1. As3BGa2 (space group Cc): r2SCAN bulk modulus B 89 GPa
2. In3O2Sr7 (space group Cmmm): r2SCAN D_calc 4.80 g/cc, decomposition energy (negative if stable) 6 meV per atom, cohesive energy 3.43 eV per atom, DOS(E_F) 0.32 per eV per atom
3. Be2MgO8P2(21-31) surface (space group R3): r2SCAN γ_surf 0.94 J/m2
4. CsRu2Sc3Sn (space group I4/mmm): r2SCAN total magnetic moment per atom 0.00 μ_B/atom
5. Ba10CuB5N12 (space group I-42m): r2SCAN D_calc 4.94 g/cc, decomposition energy (negative if stable) 20 meV per atom, cohesive energy 5.10 eV per atom
6. rhombohedral Ca3O5Si (space group R3m): r2SCAN theoretical electronic band gap 3.82 eV
7. In2S3 (space group Cmc21): r²SCAN+rVV10 formation energy per atom -0.75 eV per atom [lab value: In2S3 (I41/amd): formation enthalpy -82.8 kcal/mol (Knudsen mass spectrometry)]
8. MnNi2Pt3 (space group Pmmm): r2SCAN (remark: the magnetic order is undecided) total magnetic moment per atom 1.10 μ_B/atom
9. AuReTa2 (space group P4/mmm): r2SCAN average volume per atom 17.0 Å3/atom
10. Ba3O10RuSn2Sr(111) surface (space group Cmc21): r2SCAN (remark: perhaps lowered by a distortion) γ_surf 0.84 J/m2
11. O6TlV3 (space group P21/m): r2SCAN theoretical min. direct gap 0.14 eV
12. Ac2BiO2 (space group I4/mmm): r2SCAN average surface energy γ_avg of the Wulff particle 0.67 J/m2, Wulff area fraction of the main facet family 49 %, Wulff shape flatness 1, equilibrium crystal shape (ECS) elongation 1.08, sphericity (Wulff construction) 0.90, formation energy E_f of 5 nm NPs -2.737 eV per atom
13. Al8Ga8GeSb8Si3Te4(102) surface (space group P222): r²SCAN+rVV10 γ_surf 0.76 J/m2
14. gamma-N4Si3: G0W0 from r²SCAN theoretical G₀W₀ quasiparticle band gap 5.46 eV [lab value: band gap 5.05 eV (γ, spinel)]
15. CaSi2S5 (space group Cmce): r2SCAN bulk modulus B 31 GPa
16. Fe2Si2Sm(103) surface (space group I4/mmm), no spin: r2SCAN work function 4.03 eV